DFT results

cubic K2SiF6; r2SCAN+rVV10; frequency of the lowest Γ-point optical mode 85 cm⁻¹; highest zone-centre vibrational frequency including the LO shift 811 cm⁻¹